formula & space group & method & remark & bulk modulus B [GPa] \\
\hline
Ti2WCo3Ge3 & Amm2 & MACE-MPA-0 (machine-learned potential) & - & 207 \\
Hg6CdSeTeS5 & Cm, monoclinic & Stillinger-Weber (force field) & - & 61 \\
Co$_4$CuGa$_5$ & P4/mmm & PET-OMat-S (machine-learned potential) & - & 149 \\
CoAg & P$\bar{3}$m1 & EAM (force field) & - & 141 \\
AgCuGa$_2$Te$_3$Se & P1 & hybrid DFT (HSE06) & - & 50 \\
Y$_3$Rh$_2$Ag & P4/mmm & DFT-PBEsol & - & 99 \\
V$_2$Zn$_3$HgGa$_2$ & Fmmm & DFT-PBEsol & - & 132 \\
MoCuRu$_3$Ni$_3$ & Pmm2 & PET-OMat-S (machine-learned potential) & - & 217 \\
SrAgCrTe3 & P21/m & DFT-PBEsol & - & 42 \\
ZrTiSn & P4/nmm & PET-OMAD-S (machine-learned potential) & - & 105 \\
LiZn$_2$GaSe$_4$ & I$\bar{4}$2m & MACE-MPA-0 (machine-learned potential) & - & 46 \\
La$_2$Pd$_6$B & R$\bar{3}$m & SevenNet-0 (machine-learned potential) & doubtful: it relaxed to a cell whose proportions differ from the given one's by over 8% & 134 \\
TaW$_2$Sn & Ama2 & MACE-MPA-0 (machine-learned potential) & - & 280 \\
Ca2Ni2Ga3 & C2/m & MACE-MPA-0 (machine-learned potential) & - & 57 \\
Fe$_5$Pt$_5$Pd$_2$ & C2/m & SevenNet-0 (machine-learned potential) & - & 148 \\
TaCoNiSi$_3$ & R3m & MACE-MPA-0 (machine-learned potential) & - & 177 \\
Nb$_3$Hg$_2$ & I4/mmm & DFT-PBEsol & - & 136 \\
NiAgZn4 & C2/m & PET-OMat-S (machine-learned potential) & - & 97 \\
Rb$_2$Hg$_3$Sn$_2$S$_8$ & P$\bar{1}$ & DFT-PBEsol & - & 17 \\
Zn5S4Se & I-4 & Stillinger-Weber (force field) & - & 79 \\
MoRuNi & P2$_1$/m & PET-OMat-S (machine-learned potential) & - & 249 \\
W$_2$Ru$_4$IrPt & Amm2 & DFT (r2SCAN) & - & 342 \\
CsKNaI$_3$ & C2/m & MACE-MPA-0 (machine-learned potential) & - & 11 \\
Sr$_5$AgZn$_4$ & P4/mmm & PET-OMAD-S (machine-learned potential) & - & 29 \\